Computed values

formula & system & theory & remark & reactive adsorption energy from the gas (negative if exothermic) [eV] \\
\hline
SiH$_2$Cl$_2$ on rutile SnO$_2$(110) with a fluorinated surface of 4.7 terminal and 4.7 bridging F per nm² & coverage 0.78 per nm², reacted: split into SiF2Cl2 (with F2 from the surface, unbound) and H2 (unbound), 2 Si-H bonds opened and 1 H-H bond formed & rev-vdW-DF2//r2SCAN+rVV10 & not checked against measurements; electrons probably enter the slab's conduction band, so it's sensitive to the cell and method; depends on the slab's thickness; other products may be lower & -2.57 \\